Simulation summary

[r²SCAN+rVV10] BaB2S4 [Cc], (010) surface: surface energy = 0.33 J/m2